Calculated properties

r²SCAN gives YCoAg (Cmcm, orthorhombic) a mean atomic volume of 19.6 A^3/atom.

r²SCAN gives HfTaNb2 (Fm-3m) an imaginary part of the dielectric constant due to interband transitions at 3 eV of 15 and an imaginary part of the dielectric constant due to interband transitions at 5 eV of 18.